We ran HSE06 ΔSCF on r2SCAN+rVV10 geometries on a surface O atom (bonded to 2 Si, and to Sn of the adsorbate; 0.7 Å below the adsorbate-free surface's top heavy atom) beside intact adsorbed Sn(NMe2)4 on dried a-SiO2 with strained, exposed Si atoms and 1.4 free OH groups per nm² (coverage 0.69 × 10¹⁴ cm⁻²) (remark: its lab check passed, but had no case like this; one small patch, and a learned potential made the glass; the surface is metastable, as it has a lower form) and found that its O 1s core ionization energy (relative to the vacuum level of the surface with no adsorbate, calibrated using one experimental peak) is 537.15 eV and its O 1s binding energy shift relative to the substrate peak is -1.01 eV.
When a surface O atom (bonded to H and Hf, and to Hf of the adsorbate; accepting an H bond from O; level with the adsorbate-free surface's top heavy atom) beside intact adsorbed HfCl4 on hydroxyl-terminated monoclinic HfO2 (-111) (terminal OH: 2.3 nm⁻², bridging OH: 2.3 nm⁻², H2O: 2.3 nm⁻²) (coverage 0.76 × 10¹⁴ cm⁻²) is calculated with HSE06 ΔSCF on r2SCAN+rVV10 geometries (remark: its lab check passed, but had no case like this; a bond of the surface opens), the O 1s core ionization energy (relative to the vacuum level of the surface with no adsorbate, calibrated using one experimental peak) is 536.80 eV and the O 1s binding energy shift relative to the substrate peak is 2.08 eV.